* TiCoPt2 [P4/mmm]: r²SCAN density of states at the Fermi level with spin-orbit coupling 0.24 per eV per atom, cohesive energy with SOC 5.64 eV/atom
* B1 Cu1 La1 N1 [P4/nmm, #129]: r²SCAN electronic density of states at the Fermi level N(EF) 0.42 per eV per atom
* UPu2HfN4 (uranium plutonium hafnium nitride) [P2/m, #10]: r²SCAN saturation magnetic polarisation Js 0.99 T, spin polarization at EF 20 %
* Ca-Ag-Au-Ga compound CaAgAuGa2 [Imm2, #44]: r²SCAN spectral width of the indefinite-permittivity range 0.00 eV, average interband contribution to Im(ε) in the 800–2500 nm range 26
* C14H8CuF4N4O4 [P-1, #2]: r2SCAN+rVV10 N 2p orbital occupancy per atom 3.7, centre of gravity of the occupied N 2p states with respect to the top of the valence band -5.74 eV, H 1s orbital occupancy per atom 0.6, centre of gravity of the occupied H 1s states with respect to the top of the valence band -7.39 eV, F 2p orbital occupancy per atom 5.2, centre of gravity of the occupied F 2p states with respect to the top of the valence band -6.63 eV
* Ca-Sc-Pd-Ga compound CaScPd2Ga2 [P-3m1, #164]: r²SCAN imaginary part of the dielectric constant due to interband transitions at 0.5 eV 62, imaginary part of the dielectric constant due to interband transitions at 0.75 eV 31, imaginary part of the dielectric constant due to interband transitions at 1 eV 20, imaginary part of the dielectric constant due to interband transitions at 1.25 eV 15, imaginary part of the dielectric constant due to interband transitions at 1.5 eV 8.6, imaginary part of the dielectric constant due to interband transitions at 2 eV 12
* Cl4 F1 Ga1 K2 [P4/mmm, #123]: r2SCAN+rVV10 Cl 3p orbital occupancy per atom 5.5, centre of gravity of the occupied Cl 3p states with respect to the top of the valence band -1.26 eV, F 2p orbital occupancy per atom 5.6, centre of gravity of the occupied F 2p states with respect to the top of the valence band -3.48 eV
* F3 I1 [Pnma, #62]: r2SCAN+rVV10 hole effective mass along the c axis 1.5 m0, hole eff. mass (a direction) 1.7 m0, effective mass of holes in the b direction 7.7 m0
* CeTe2S [Cmcm]: r2SCAN+rVV10 theoretical Eg (with SOC) 0.00 eV
* Ag6 Cl2 S1 Se1 [P1, #1]: r2SCAN shifted to the HSE06 gap real part of the refractive index at 589 nm with the electric field 22° off the a axis 2.67, n (λ = 589 nm, E at 21° to b) 2.86, refractive index (589 nm, 38° from c) 2.88
* FeV(P2O7)2 [P1]: HSE06 theoretical E_gap 2.33 eV
* Ag1 Cu2 P1 S4 [I-42m, #121]: HSE06 theoretical E_gap 2.54 eV